Simulation summary

crystal & space group & case & method & result \\
\hline
MgNiO2 & #12 & (001) plane strained biaxially by +0.75% & rigid-ion Morse (force field) & energy relative to the unstrained cell 1.152 meV/atom; mean in-plane stress, positive in tension 2.558 GPa \\
ordered Hf0.5Ti0.5Si & #11 & (100) plane strained biaxially by +2% & MACE-MPA-0 (machine-learned potential) & energy relative to the unstrained cell 13.04 meV/atom; mean in-plane stress, positive in tension 6.272 GPa \\
GaAl2Sb2As & #156 & (10-10) plane strained biaxially by +2% & PET-OMAD-S (machine-learned potential) & energy relative to the unstrained cell 6.847 meV/atom; mean in-plane stress, positive in tension 2.031 GPa \\
2H-PbI2 & - & (0001) plane strained biaxially by -2.25% & PET-OMat-S+D3(BJ) (machine-learned potential) & energy relative to the unstrained cell 3.425 meV/atom; mean in-plane stress, positive in tension -0.602 GPa \\
Be4Se3S & P-43m & -3% biaxial strain in the (111) plane, other dimensions held & PBE & energy relative to the unstrained cell 20.60 meV/atom; mean in-plane stress, positive in tension -6.999 GPa \\
Ti3CN2 & #164 & (11-20) plane strained biaxially by +1% & PET-OMAD-S (machine-learned potential) & energy relative to the unstrained cell 3.195 meV/atom; mean in-plane stress, positive in tension 5.287 GPa \\
InGaN2 & P-4m2 & -1% biaxial strain in the (001) plane & r2SCAN & energy relative to the unstrained cell 1.757 meV/atom; mean in-plane stress, positive in tension -2.051 GPa \\
orthorhombic tridymite (SiO2) & #20 & (001) plane strained biaxially by +2% & MACE-MPA-0 (machine-learned potential) & energy relative to the unstrained cell 2.734 meV/atom; mean in-plane stress, positive in tension 1.340 GPa \\
MgBeO2 & P3m1 & +1% uniaxial strain along [1-100] & SevenNet-0 (machine-learned potential) & energy relative to the unstrained cell 0.353 meV/atom; uniaxial stress, positive in tension 1.138 GPa \\
ZnO & #216 & (111) plane strained biaxially by -2% & RPBE & energy relative to the unstrained cell 7.436 meV/atom; mean in-plane stress, positive in tension -4.506 GPa \\
Hg2Zn4Se3Te3 & P3m1 & +6.75% shear strain between [11-20] and [0001] & SevenNet-l3i5 (machine-learned potential) & energy relative to the unstrained cell 5.494 meV/atom; shear stress 0.885 GPa \\
ordered Ga0.75Al0.25N & #8 & (001) plane strained biaxially by +3% & GFN1-xTB (tight binding) & energy relative to the unstrained cell 11.79 meV/atom; mean in-plane stress, positive in tension 4.784 GPa \\